Relaxed structures from a DFT study of interstitial H in amorphous In-Sn oxide (In:Sn = 1:1)

They can include metastable forms and reference structures, such as a clean host or a free molecule. Learned potentials proposed many of the starting structures, and made any amorphous part.

A periodic cell (HIn28O98Sn28, charge +1), relaxed in r2SCAN:
155
Lattice="12.6135 0 0 0 12.6135 0 0 0 12.6135" pbc="T T T"
Sn 8.144 1.464 0.15
Sn 6.857 7.881 0.094
O 3.618 10.247 0.127
In 5.369 11.757 0.144
O 9.804 9.568 0.418
O 6.806 2.9 0.52
O 4.696 1.057 0.57
O 3.965 3.667 0.567
In 12.488 0.829 0.736
In 10.105 7.336 0.802
O 1.617 1.928 1.005
In 7.319 4.861 1.042
In 11.699 10.405 0.995
O 0.909 11.525 1.108
In 1.011 3.908 1.234
O 9.561 2.83 1.331
O 10.701 5.319 1.31
O 5.523 8.717 1.321
O 8.664 0.18 1.548
O 8.04 7.03 1.526
Sn 3.518 8.495 1.55
Sn 8.426 10.783 1.533
Sn 5.3 2.448 1.816
O 1.51 8.172 1.761
O 3.791 6.47 1.863
O 6.387 11.516 2.101
O 11.401 8.6 2.27
O 10.256 11.037 2.57
O 5.628 4.283 2.692
O 11.962 0.654 2.824
O 12.16 3.544 2.784
Sn 10.192 4.046 2.883
O 8.242 4.782 3.001
O 6.931 1.936 3.112
O 2.018 4.361 3.077
O 8.089 9.525 3.062
O 3.786 9.687 3.119
O 4.548 1.027 3.184
In 5.95 9.643 3.233
In 9.94 0.424 3.278
In 3.872 5.166 3.463
Sn 0.356 8.282 3.474
In 7.732 6.789 3.702
O 0.901 10.275 3.834
Sn 6.414 0.143 3.925
O 9.691 2.367 3.984
O 5.913 7.678 3.951
In 10.037 9.577 4.082
In 0.726 12.385 4.061
O 1.808 1.662 4.179
O 12.474 6.452 4.236
O 9.563 7.517 4.182
Sn 0.792 3.348 4.33
In 6.947 3.62 4.364
O 8.317 12.386 4.536
O 2.035 7.989 4.56
O 10.317 4.75 4.848
Sn 2.704 9.894 4.817
O 5.813 11.036 4.772
Sn 3.704 1.455 4.918
O 4.322 3.453 4.939
O 2.877 11.966 4.932
O 6.771 5.563 5.373
O 3.698 5.998 5.397
O 11.674 8.632 5.428
O 10.716 11.167 5.357
Sn 10.766 6.632 5.504
O 5.624 1.042 5.67
O 12.058 2.744 5.746
In 1.435 6.484 5.823
Sn 9.987 2.895 5.883
In 5.266 7.444 5.898
O 1.437 4.385 5.975
O 4.066 9.158 6.124
O 0.298 12.426 6.147
O 8.068 3.37 6.156
In 8.977 11.805 6.49
O 1.505 10.084 6.639
Sn 4.256 4.506 6.682
O 9.898 1.075 6.82
O 3.017 1.617 6.768
O 9.068 6.646 6.847
O 6.735 8.733 6.815
In 5.632 10.538 6.783
O 12.069 6.095 6.948
Sn 11.801 10.162 6.89
In 2.206 12.14 6.951
O 9.628 9.707 7.092
Sn 7.474 5.088 7.27
O 5.861 3.598 7.418
Sn 12.501 4.15 7.362
O 5.359 6.072 7.546
In 11.863 0.899 7.579
In 6.179 1.547 7.646
O 7.096 11.859 7.583
O 10.59 3.576 7.713
O 2.269 6.868 7.707
O 4.017 11.31 7.825
Sn 8.381 8.374 7.898
O 0.613 2.427 8.218
O 3.059 4.167 8.235
In 2.232 8.937 8.261
O 0.042 8.972 8.409
O 11.443 11.598 8.355
H 10.888 6.806 8.481
Sn 2.664 2.196 8.676
O 2.027 0.258 8.887
O 7.499 6.802 8.93
O 7.681 1.379 9.032
O 8.217 4.357 8.965
O 4.546 1.336 9.152
O 0.477 4.806 9.228
O 10.463 7.266 9.237
O 4.046 8.37 9.16
In 9.353 2.611 9.327
Sn 2.186 5.771 9.385
O 7.912 9.656 9.416
In 5.455 6.831 9.493
O 11.158 1.369 9.645
Sn 3.758 12.1 9.642
In 7.313 12.039 9.786
O 2.571 10.309 10.134
In 9.064 5.874 10.195
Sn 12.053 8.33 10.225
In 12.548 2.978 10.322
O 1.277 7.363 10.29
O 10.689 4.264 10.417
O 2.103 2.776 10.54
O 3.889 5.656 10.478
O 10.862 9.884 10.474
O 5.293 11.062 10.537
Sn 11.165 12.029 10.464
O 9.161 11.729 10.66
O 5.855 8.221 11.024
Sn 4.149 9.24 10.971
O 0.439 12.405 11.02
Sn 8.955 9.704 11.117
O 9.298 2.241 11.42
O 3.133 12.546 11.51
O 8.65 7.684 11.553
O 6.952 0.177 11.799
O 11.612 7.215 11.916
O 0.482 9.444 11.923
Sn 1.694 11.113 11.909
O 8.673 5.048 12.073
In 3.092 1.933 12.182
O 3.295 7.723 12.226
O 12.135 2.982 12.419
Sn 10.274 3.855 12.355
In 1.05 7.359 12.486
O 7.37 10.019 12.52
O 1.787 5.375 12.576
Sn 3.88 5.624 12.59
O 5.91 5.997 12.564
O 10.975 12.211 12.569

A periodic cell (HIn28O98Sn28, charge +1), relaxed in HSE06:
155
Lattice="12.6135 0 0 0 12.6135 0 0 0 12.6135" pbc="T T T"
Sn 8.121 1.459 0.112
Sn 6.855 7.886 0.098
O 3.627 10.244 0.122
In 5.361 11.772 0.135
O 9.812 9.579 0.432
O 6.813 2.892 0.54
O 3.985 3.665 0.543
O 4.689 1.062 0.578
In 12.506 0.823 0.756
In 10.097 7.344 0.794
O 1.611 1.941 0.973
In 7.329 4.859 1.015
In 11.691 10.425 0.996
O 0.906 11.517 1.076
In 1.006 3.908 1.226
O 9.575 2.837 1.319
O 10.677 5.325 1.295
O 5.529 8.708 1.334
O 8.665 0.18 1.494
O 8.044 7.04 1.519
Sn 8.418 10.789 1.537
Sn 3.531 8.483 1.559
Sn 5.3 2.445 1.822
O 1.525 8.159 1.774
O 3.805 6.462 1.875
O 6.387 11.528 2.091
O 11.409 8.64 2.305
O 10.241 11.063 2.568
O 5.607 4.254 2.714
O 11.964 0.633 2.827
O 12.17 3.568 2.781
Sn 10.201 4.059 2.862
O 8.242 4.791 2.963
O 6.926 1.934 3.117
O 2.02 4.353 3.064
O 8.094 9.549 3.06
O 3.786 9.656 3.135
In 9.921 0.462 3.218
O 4.558 1.043 3.204
In 5.952 9.656 3.23
In 3.863 5.149 3.474
Sn 0.373 8.292 3.474
In 7.741 6.789 3.688
O 0.906 10.278 3.849
Sn 6.409 0.156 3.932
O 9.708 2.386 3.962
O 5.963 7.713 3.981
In 10.056 9.577 4.054
In 0.717 12.391 4.096
O 1.809 1.665 4.178
O 12.464 6.488 4.242
O 9.546 7.537 4.21
Sn 0.807 3.353 4.32
In 6.996 3.63 4.33
O 8.323 12.419 4.507
O 2.018 7.998 4.594
O 10.3 4.768 4.821
Sn 2.699 9.895 4.833
O 5.844 11.046 4.765
Sn 3.696 1.454 4.929
O 2.871 11.961 4.941
O 4.256 3.449 4.963
O 6.785 5.546 5.346
O 3.721 6.001 5.397
O 10.693 11.108 5.405
Sn 10.754 6.636 5.506
O 11.649 8.611 5.484
O 5.616 1.037 5.682
O 12.06 2.784 5.715
In 1.408 6.492 5.836
Sn 10.004 2.897 5.861
In 5.268 7.456 5.895
O 1.421 4.404 5.96
O 8.095 3.383 6.123
O 4.092 9.176 6.095
O 0.317 12.476 6.15
In 8.968 11.825 6.453
Sn 4.273 4.515 6.678
O 1.521 10.08 6.668
O 9.923 1.07 6.77
O 3.015 1.595 6.772
In 5.631 10.554 6.769
O 12.046 6.068 6.937
O 9.036 6.647 6.864
O 6.704 8.739 6.86
Sn 11.707 10.09 6.955
In 2.2 12.124 6.96
Sn 7.489 5.084 7.233
O 9.609 9.688 7.172
Sn 12.501 4.134 7.347
O 5.882 3.605 7.386
O 5.391 6.075 7.535
In 11.852 0.878 7.585
O 7.127 11.832 7.568
In 6.157 1.56 7.654
O 10.601 3.544 7.697
O 2.246 6.873 7.714
O 4.042 11.333 7.827
Sn 8.338 8.375 7.928
O 0.604 2.414 8.205
O 3.076 4.163 8.223
In 2.206 8.934 8.287
O 0.026 8.961 8.444
O 11.434 11.583 8.357
H 10.903 6.788 8.52
Sn 2.655 2.192 8.662
O 2.048 0.256 8.884
O 8.232 4.371 8.927
O 7.693 1.365 8.994
O 7.493 6.82 8.975
O 4.541 1.343 9.145
O 0.501 4.778 9.204
O 4.018 8.356 9.184
In 9.351 2.619 9.317
O 10.488 7.234 9.283
Sn 2.185 5.768 9.377
In 5.442 6.84 9.485
O 7.906 9.664 9.453
O 11.151 1.357 9.643
Sn 3.764 12.105 9.641
In 7.343 12.024 9.762
O 2.583 10.307 10.135
In 9.052 5.868 10.185
In 12.543 2.97 10.309
O 1.255 7.328 10.302
Sn 12.051 8.322 10.262
O 10.685 4.247 10.409
O 2.096 2.751 10.524
O 3.877 5.665 10.48
O 10.86 9.872 10.496
O 5.281 11.061 10.541
Sn 11.165 12.018 10.462
O 9.17 11.723 10.674
O 5.836 8.206 11.04
Sn 4.152 9.246 10.979
O 0.439 12.346 10.97
Sn 8.959 9.703 11.136
O 9.27 2.255 11.406
O 3.129 12.545 11.505
O 8.651 7.693 11.574
O 6.935 0.182 11.764
O 0.499 9.431 11.918
Sn 1.694 11.104 11.889
O 11.628 7.232 11.957
O 8.674 5.039 12.053
In 3.098 1.936 12.17
O 3.301 7.723 12.244
Sn 10.272 3.849 12.342
O 12.133 2.996 12.403
In 1.07 7.36 12.495
O 7.385 10.012 12.532
O 1.799 5.382 12.607
Sn 3.884 5.624 12.601
O 5.91 6.002 12.587
O 11.011 12.23 12.561

A periodic cell (HIn28O98Sn28, charge +1), relaxed in r2SCAN:
155
Lattice="12.6135 0 0 0 12.6135 0 0 0 12.6135" pbc="T T T"
Sn 6.851 7.889 0.095
Sn 8.191 1.47 0.192
O 3.654 10.283 0.169
In 5.401 11.777 0.152
O 9.884 9.564 0.416
O 4.713 1.078 0.548
O 6.828 2.888 0.535
O 3.964 3.694 0.546
In 12.456 0.93 0.772
O 1.612 2.014 1.014
In 10.016 7.352 1.028
In 7.278 4.871 1.053
In 11.778 10.492 1.093
In 1.006 3.991 1.226
O 0.973 11.728 1.23
O 9.591 2.817 1.333
O 10.667 5.34 1.322
O 5.524 8.72 1.324
Sn 8.47 10.799 1.487
O 8.702 0.185 1.595
O 7.957 6.999 1.592
Sn 3.523 8.492 1.561
Sn 5.313 2.44 1.816
O 1.542 8.077 1.803
O 3.835 6.472 1.85
O 6.4 11.514 2.108
O 11.409 8.595 2.281
O 10.287 11.03 2.573
O 5.627 4.274 2.683
O 12.156 3.572 2.769
O 11.943 0.709 2.861
Sn 10.178 4.021 2.899
O 8.229 4.736 3.021
O 8.126 9.534 3.014
O 6.922 1.91 3.121
O 2.015 4.385 3.078
O 3.822 9.672 3.131
O 4.544 1.014 3.172
In 5.997 9.628 3.224
In 9.956 0.368 3.382
In 3.878 5.168 3.456
Sn 0.361 8.258 3.482
In 7.725 6.709 3.792
O 0.921 10.271 3.785
Sn 6.398 0.113 3.932
O 9.677 2.342 4.001
O 5.949 7.69 4.002
In 0.794 12.386 3.95
O 9.596 7.452 4.09
In 10.026 9.548 4.066
O 1.822 1.672 4.163
O 12.48 6.431 4.232
Sn 0.784 3.345 4.314
In 6.924 3.569 4.388
O 2.029 8.004 4.593
O 8.283 12.367 4.574
Sn 2.725 9.903 4.792
O 5.8 10.997 4.793
Sn 3.716 1.465 4.907
O 4.355 3.448 4.929
O 10.321 4.724 4.86
O 2.895 11.983 4.9
O 11.661 8.666 5.338
O 10.666 11.207 5.288
O 6.714 5.503 5.391
O 3.697 5.991 5.389
Sn 10.767 6.615 5.501
O 5.622 1.03 5.678
O 12.057 2.727 5.737
In 1.447 6.46 5.815
Sn 9.98 2.871 5.897
In 5.278 7.436 5.934
O 1.452 4.356 5.964
O 0.261 12.376 6.096
O 8.062 3.343 6.175
O 4.028 9.126 6.18
In 8.948 11.766 6.514
O 1.54 10.147 6.554
O 3.002 1.631 6.749
Sn 4.26 4.495 6.678
O 8.999 6.625 6.728
Sn 11.859 10.264 6.743
O 9.894 1.043 6.836
In 5.64 10.498 6.819
O 12.113 6.086 6.907
O 6.747 8.701 6.894
In 2.2 12.184 6.912
O 9.631 9.712 7.046
Sn 12.496 4.143 7.342
Sn 7.465 5.064 7.292
O 5.851 3.573 7.442
In 11.869 0.889 7.58
O 5.309 6.056 7.559
O 7.07 11.84 7.617
In 6.195 1.517 7.674
O 10.602 3.538 7.725
O 2.279 6.9 7.702
O 3.957 11.227 7.843
Sn 8.476 8.314 7.935
O 0.088 8.935 8.12
In 2.393 9.013 8.093
O 0.611 2.426 8.208
O 3.047 4.173 8.227
O 11.515 11.569 8.35
Sn 2.658 2.203 8.672
O 2.01 0.262 8.86
O 7.458 6.731 8.897
O 8.231 4.302 8.967
O 4.527 1.313 9.127
O 7.693 1.316 9.068
O 0.469 4.811 9.208
O 10.1 7.402 9.192
O 4.045 8.387 9.176
In 9.358 2.563 9.332
Sn 2.165 5.793 9.355
O 7.955 9.618 9.443
In 5.448 6.846 9.494
Sn 3.723 12.09 9.646
O 11.184 1.345 9.658
Sn 11.876 8.098 9.68
In 7.373 11.959 9.827
In 9.026 5.855 10.194
O 1.071 7.35 10.242
O 2.56 10.323 10.196
In 12.539 2.985 10.318
O 10.709 4.327 10.444
O 2.091 2.784 10.533
O 3.84 5.701 10.469
O 11.056 9.739 10.507
O 5.3 11.088 10.542
Sn 11.26 11.975 10.469
O 9.274 11.62 10.625
O 5.847 8.239 11.024
Sn 4.157 9.282 10.98
O 0.501 12.402 11.042
Sn 9.07 9.604 11.099
O 9.322 2.237 11.427
O 3.157 12.586 11.518
O 8.636 7.643 11.644
O 7.05 0.128 11.841
O 11.525 7.455 11.973
H 11.483 8.434 12.018
Sn 1.745 11.176 12.034
O 8.623 5.009 12.072
In 3.082 1.965 12.191
O 3.279 7.768 12.207
O 0.556 9.56 12.262
O 12.129 3.022 12.421
Sn 10.254 3.873 12.356
In 1.074 7.495 12.416
O 5.892 6.005 12.527
O 7.43 10 12.507
O 1.75 5.466 12.553
Sn 3.861 5.644 12.576
O 11.022 12.223 12.577

A periodic cell (HIn28O98Sn28, charge +1), relaxed in HSE06:
155
Lattice="12.6135 0 0 0 12.6135 0 0 0 12.6135" pbc="T T T"
Sn 6.848 7.893 0.101
Sn 8.173 1.47 0.159
O 3.67 10.283 0.165
In 5.392 11.792 0.151
O 9.886 9.581 0.425
O 3.982 3.694 0.52
O 4.703 1.082 0.566
O 6.834 2.881 0.561
In 12.474 0.931 0.805
O 1.607 2.032 0.984
In 7.288 4.869 1.029
In 10.014 7.362 1.013
In 11.774 10.513 1.078
In 1 3.994 1.218
O 0.967 11.726 1.179
O 9.596 2.825 1.318
O 10.644 5.345 1.306
O 5.53 8.709 1.34
O 8.7 0.182 1.542
Sn 8.463 10.799 1.491
O 7.967 7.009 1.584
Sn 3.533 8.482 1.573
Sn 5.315 2.433 1.83
O 1.555 8.077 1.818
O 3.838 6.464 1.86
O 6.399 11.526 2.108
O 11.41 8.619 2.301
O 10.279 11.053 2.565
O 5.607 4.246 2.703
O 12.163 3.589 2.763
O 11.943 0.684 2.871
Sn 10.184 4.033 2.877
O 8.226 4.745 2.987
O 8.131 9.557 3.016
O 6.917 1.908 3.138
O 2.018 4.369 3.064
O 4.554 1.027 3.199
O 3.824 9.639 3.154
In 6 9.643 3.225
In 9.929 0.404 3.32
In 3.867 5.151 3.462
Sn 0.37 8.273 3.484
In 7.731 6.714 3.774
O 0.926 10.281 3.794
Sn 6.396 0.121 3.95
O 9.693 2.36 3.978
O 5.994 7.726 4.033
In 10.048 9.55 4.037
In 0.754 12.391 4.032
O 9.578 7.471 4.117
O 1.816 1.668 4.173
O 12.476 6.458 4.226
Sn 0.796 3.346 4.301
In 6.965 3.586 4.363
O 2.004 8.018 4.627
O 8.294 12.388 4.552
O 10.306 4.739 4.828
Sn 2.715 9.908 4.805
O 5.826 11.003 4.796
Sn 3.708 1.462 4.923
O 2.887 11.975 4.921
O 4.305 3.443 4.955
O 10.666 11.158 5.322
O 6.735 5.5 5.375
O 3.714 5.993 5.381
O 11.64 8.648 5.363
Sn 10.764 6.616 5.489
O 5.614 1.022 5.697
O 12.058 2.763 5.704
In 1.429 6.46 5.817
Sn 9.996 2.874 5.873
O 1.442 4.367 5.947
In 5.281 7.451 5.932
O 8.09 3.364 6.144
O 0.274 12.409 6.124
O 4.034 9.137 6.175
In 8.951 11.776 6.488
O 1.537 10.143 6.578
Sn 4.275 4.508 6.675
O 8.999 6.624 6.749
O 9.914 1.041 6.789
O 3.001 1.607 6.757
Sn 11.774 10.195 6.801
In 5.647 10.507 6.818
O 12.098 6.055 6.881
O 6.733 8.704 6.932
In 2.198 12.166 6.93
O 9.628 9.704 7.105
Sn 12.5 4.125 7.324
Sn 7.489 5.07 7.264
O 5.876 3.593 7.417
O 5.312 6.07 7.546
In 11.854 0.872 7.59
O 7.105 11.812 7.612
In 6.177 1.54 7.682
O 10.617 3.507 7.706
O 2.257 6.902 7.706
O 3.98 11.235 7.855
Sn 8.461 8.307 7.957
In 2.402 9.007 8.082
O 0.604 2.411 8.194
O 3.063 4.167 8.215
O 0.068 8.923 8.151
O 11.48 11.559 8.349
Sn 2.652 2.199 8.661
O 2.037 0.262 8.861
O 8.256 4.311 8.931
O 7.449 6.725 8.91
O 7.703 1.31 9.033
O 4.525 1.319 9.122
O 0.492 4.783 9.181
O 10.103 7.388 9.219
O 4.023 8.381 9.197
In 9.357 2.569 9.32
Sn 2.161 5.79 9.347
In 5.436 6.859 9.479
O 7.963 9.603 9.469
O 11.175 1.339 9.658
Sn 11.866 8.091 9.713
Sn 3.732 12.094 9.651
In 7.391 11.957 9.811
In 9.021 5.845 10.182
O 2.58 10.322 10.205
In 12.535 2.98 10.307
O 1.035 7.305 10.258
O 10.709 4.313 10.438
O 2.084 2.76 10.52
O 3.822 5.716 10.47
O 11.045 9.727 10.527
O 5.296 11.09 10.547
Sn 11.249 11.966 10.464
O 9.273 11.609 10.64
O 5.83 8.222 11.037
Sn 4.163 9.287 10.991
O 0.499 12.314 10.961
Sn 9.069 9.599 11.117
O 9.295 2.251 11.412
O 3.149 12.589 11.515
O 8.634 7.651 11.665
O 7.029 0.14 11.816
O 11.536 7.473 12.005
H 11.518 8.449 12.043
Sn 1.74 11.164 12.006
O 8.625 5.001 12.051
In 3.088 1.968 12.183
O 3.285 7.771 12.226
Sn 10.252 3.866 12.343
O 0.564 9.547 12.273
O 12.124 3.03 12.407
In 1.091 7.496 12.427
O 7.438 9.993 12.52
O 1.76 5.475 12.585
Sn 3.863 5.645 12.585
O 5.89 6.01 12.554
O 11.059 12.254 12.563

A periodic cell (HIn28O98Sn28, charge -1), relaxed in r2SCAN:
155
Lattice="12.6135 0 0 0 12.6135 0 0 0 12.6135" pbc="T T T"
O 11.047 12.322 0.009
Sn 6.81 7.926 0.145
Sn 8.205 1.476 0.217
O 3.657 10.31 0.161
In 5.41 11.775 0.166
O 4.008 3.693 0.524
O 9.824 9.629 0.457
O 4.707 1.078 0.566
O 6.847 2.91 0.552
In 10.057 7.412 0.761
In 12.483 0.979 0.882
O 1.61 2.101 1.009
In 11.755 10.477 1.028
In 7.325 4.891 1.061
In 1.084 4.14 1.181
O 0.955 11.732 1.238
O 9.597 2.874 1.331
O 10.643 5.407 1.346
O 5.415 8.676 1.354
O 8.717 0.202 1.634
H 12.122 6.054 1.592
O 0.477 6.318 1.557
O 8.002 7.038 1.559
Sn 3.36 8.537 1.597
Sn 8.444 10.812 1.58
Sn 5.303 2.468 1.814
O 3.615 6.419 1.796
O 6.4 11.531 2.13
O 11.504 8.598 2.22
O 10.317 11.035 2.583
O 12.171 3.61 2.747
O 5.624 4.306 2.691
Sn 10.195 4.053 2.917
O 11.985 0.704 2.96
O 8.246 4.76 3.025
Sn 0.664 8.008 3.043
O 6.901 1.944 3.124
O 2.084 4.264 3.075
O 8.128 9.542 3.088
O 4.534 1.017 3.179
In 5.955 9.627 3.238
O 3.824 9.76 3.157
In 9.992 0.35 3.448
In 3.873 5.194 3.459
In 7.778 6.774 3.739
O 0.912 10.126 3.817
Sn 6.387 0.14 3.937
O 9.705 2.361 3.991
O 5.957 7.659 3.953
In 10.211 9.485 4.011
In 0.795 12.248 4.008
O 9.652 7.438 4.074
O 1.794 1.582 4.184
Sn 0.79 3.278 4.282
O 12.495 6.585 4.287
In 6.918 3.608 4.386
O 2.186 7.85 4.443
O 8.275 12.474 4.588
Sn 2.702 9.791 4.836
O 5.899 11.01 4.806
Sn 3.689 1.427 4.921
O 4.34 3.417 4.944
O 10.379 4.75 4.876
O 2.866 11.906 4.934
O 10.605 11.2 5.3
O 6.758 5.541 5.367
O 3.736 5.966 5.41
Sn 10.781 6.67 5.554
O 11.469 8.655 5.622
O 5.598 1.019 5.683
O 12.073 2.678 5.734
In 1.442 6.494 5.824
Sn 10 2.894 5.89
O 1.437 4.359 5.911
In 5.328 7.415 5.904
O 4.156 9.121 6.072
O 8.086 3.385 6.154
O 0.249 12.224 6.172
In 8.896 11.815 6.502
Sn 4.266 4.475 6.689
O 1.613 9.961 6.658
O 9.905 1.064 6.826
O 2.968 1.553 6.754
O 8.996 6.663 6.762
In 5.638 10.489 6.814
O 12.136 6.068 6.923
O 6.763 8.7 6.934
Sn 11.688 10.244 6.884
In 2.211 12.036 6.953
O 9.561 9.871 7.241
Sn 12.528 4.138 7.328
Sn 7.477 5.1 7.272
O 5.87 3.553 7.416
O 5.379 6.034 7.538
In 11.88 0.886 7.568
O 7.036 11.886 7.623
In 6.166 1.496 7.68
O 10.624 3.553 7.713
O 2.292 6.807 7.738
O 4.044 11.32 7.85
Sn 8.47 8.365 8.002
O 0.613 2.413 8.194
O 3.047 4.123 8.227
O 12.554 9.01 8.338
In 2.114 8.855 8.383
O 11.44 11.632 8.413
Sn 2.646 2.153 8.653
O 2 0.218 8.866
O 7.466 6.785 8.941
O 8.236 4.349 8.951
O 7.699 1.356 9.062
O 4.521 1.322 9.16
O 0.476 4.785 9.224
O 10.051 7.507 9.211
O 4.036 8.451 9.157
In 9.366 2.607 9.336
Sn 2.191 5.717 9.445
In 5.454 6.934 9.429
O 7.887 9.703 9.508
O 11.195 1.387 9.684
Sn 3.721 12.085 9.667
In 7.35 12.002 9.827
Sn 11.781 8.152 9.958
O 1.164 7.437 10.137
In 9.053 5.899 10.173
O 2.536 10.312 10.217
In 12.549 2.999 10.332
O 10.673 4.301 10.402
O 3.975 5.705 10.393
O 2.088 2.733 10.512
Sn 11.223 12.034 10.507
O 11.003 9.871 10.641
O 5.288 11.099 10.571
O 9.227 11.725 10.703
Sn 4.139 9.271 11.002
O 0.496 12.291 11.018
O 5.829 8.241 11.054
Sn 9.009 9.708 11.154
O 9.302 2.27 11.44
O 3.126 12.593 11.527
O 8.603 7.727 11.645
O 11.526 7.201 11.756
O 7.025 0.177 11.854
O 8.667 5.085 12.071
O 1.892 5.311 12.116
Sn 1.746 11.146 12.062
In 3.085 1.975 12.191
O 3.231 7.753 12.182
Sn 10.267 3.903 12.342
In 1.007 7.323 12.303
O 12.143 3.104 12.429
O 0.666 9.443 12.421
Sn 3.907 5.653 12.507
O 5.913 6.021 12.588
O 7.364 10.044 12.584

A periodic cell (HIn28O98Sn28, charge -1), relaxed in HSE06:
155
Lattice="12.6135 0 0 0 12.6135 0 0 0 12.6135" pbc="T T T"
O 11.105 12.346 0.007
Sn 6.801 7.929 0.15
Sn 8.184 1.473 0.172
O 3.658 10.302 0.155
In 5.403 11.78 0.165
O 4.033 3.683 0.504
O 9.833 9.633 0.473
O 4.695 1.074 0.577
O 6.854 2.903 0.566
In 10.046 7.415 0.738
In 12.52 0.958 0.933
O 1.595 2.12 0.983
In 7.33 4.888 1.025
In 11.761 10.482 1.033
In 1.056 4.153 1.178
O 0.958 11.712 1.19
O 9.608 2.886 1.311
O 10.632 5.42 1.332
O 5.417 8.671 1.367
O 8 7.04 1.545
O 8.723 0.196 1.565
H 12.118 6.094 1.596
O 0.465 6.35 1.564
Sn 3.364 8.526 1.614
Sn 8.441 10.807 1.591
Sn 5.306 2.458 1.817
O 3.649 6.41 1.816
O 6.405 11.543 2.128
O 11.526 8.641 2.257
O 10.3 11.053 2.591
O 12.174 3.614 2.748
O 5.611 4.268 2.712
Sn 10.205 4.07 2.888
O 11.987 0.665 2.98
O 8.251 4.77 2.978
Sn 0.688 8.039 3.048
O 6.904 1.933 3.121
O 2.075 4.265 3.055
O 8.13 9.552 3.087
O 4.545 1.032 3.198
In 5.958 9.637 3.245
O 3.835 9.742 3.172
In 9.96 0.396 3.366
In 3.866 5.163 3.468
In 7.785 6.775 3.713
O 0.936 10.149 3.848
Sn 6.384 0.148 3.944
O 9.715 2.384 3.963
O 6.01 7.692 3.987
In 10.225 9.488 4.009
O 9.634 7.455 4.098
In 0.756 12.25 4.122
O 1.782 1.581 4.201
Sn 0.807 3.286 4.274
In 6.987 3.611 4.339
O 12.488 6.637 4.294
O 2.176 7.865 4.475
O 8.29 12.494 4.553
O 10.365 4.763 4.843
O 5.94 11.02 4.808
Sn 3.678 1.413 4.932
Sn 2.718 9.795 4.853
O 4.251 3.404 4.958
O 2.868 11.915 4.962
O 6.772 5.516 5.332
O 10.606 11.158 5.346
O 3.772 5.962 5.405
Sn 10.764 6.667 5.554
O 5.595 1.018 5.685
O 12.079 2.712 5.704
O 11.419 8.639 5.677
In 1.414 6.504 5.821
Sn 10.023 2.895 5.863
O 1.422 4.382 5.894
In 5.34 7.416 5.906
O 4.207 9.135 6.036
O 8.119 3.393 6.115
O 0.265 12.228 6.236
In 8.89 11.84 6.468
Sn 4.288 4.469 6.674
O 1.696 9.954 6.691
O 9.932 1.065 6.774
O 2.982 1.531 6.768
O 8.969 6.649 6.784
In 5.653 10.495 6.811
O 12.111 6.037 6.905
O 6.736 8.693 6.99
Sn 11.564 10.203 6.952
In 2.235 12.014 6.984
Sn 7.488 5.085 7.228
Sn 12.532 4.122 7.311
O 9.494 9.865 7.261
O 5.893 3.542 7.372
O 5.421 6.02 7.531
In 11.866 0.87 7.593
O 7.061 11.884 7.611
In 6.152 1.491 7.683
O 10.638 3.523 7.694
O 2.266 6.822 7.725
O 4.092 11.337 7.873
Sn 8.436 8.357 8.039
O 0.612 2.4 8.178
O 3.068 4.12 8.207
In 2.101 8.856 8.409
O 12.537 9.033 8.365
O 11.343 11.633 8.418
Sn 2.648 2.151 8.646
O 2.034 0.22 8.873
O 8.245 4.36 8.908
O 7.718 1.351 9.029
O 7.458 6.803 8.997
O 4.525 1.328 9.161
O 0.506 4.763 9.198
O 10.048 7.504 9.217
O 4.007 8.409 9.19
In 9.368 2.622 9.322
Sn 2.196 5.726 9.406
In 5.445 6.923 9.431
O 7.894 9.728 9.537
O 11.199 1.387 9.695
Sn 3.738 12.091 9.682
In 7.378 12.001 9.812
Sn 11.765 8.157 9.977
In 9.049 5.889 10.15
O 1.138 7.413 10.133
O 2.559 10.3 10.215
In 12.553 3.003 10.322
O 10.663 4.297 10.384
O 3.946 5.708 10.397
O 2.084 2.712 10.502
Sn 11.207 12.027 10.516
O 10.967 9.861 10.641
O 5.28 11.094 10.592
O 9.223 11.734 10.756
O 0.488 12.162 10.921
Sn 4.14 9.263 11.016
O 5.817 8.23 11.067
Sn 8.998 9.715 11.182
O 9.279 2.291 11.423
O 3.102 12.593 11.527
O 8.596 7.745 11.662
O 6.994 0.194 11.821
O 11.526 7.211 11.763
O 8.677 5.09 12.05
Sn 1.738 11.119 12.033
In 3.084 1.975 12.19
O 1.898 5.315 12.171
O 3.232 7.747 12.203
Sn 10.267 3.903 12.324
In 1.012 7.32 12.304
O 12.143 3.148 12.405
O 0.662 9.424 12.415
Sn 3.901 5.649 12.526
O 5.906 6.02 12.597
O 7.375 10.042 12.603
